a-InGaZnO4 (low density, 5.24 g/cc), In atom (with a share of the trapped electrons; neighbours O at 2.10, 2.25, 2.26 and 2.30 Å; nearest metal In at 2.74 Å; 1.98 Å from the defect) at an O vacancy holding one H (charge -1; as H on metal; the missing O was bonded to 2 In and 1 Ga; nearest metals In at 1.6 Å, In at 2.0 Å, In at 2.9 Å, In at 3.5 Å and Ga at 3.5 Å) | LAK on r²SCAN geometries (remark: such values missed their lab check, which had only other elements; a learned potential made the glass; metals trap two of the electrons, and in HSE06 such forms are almost never as stable as charge +1) | ¹¹⁵In nuclear quadrupole coupling constant (C_Q) -383 MHz | asymmetry parameter η of the electric field gradient tensor 0.32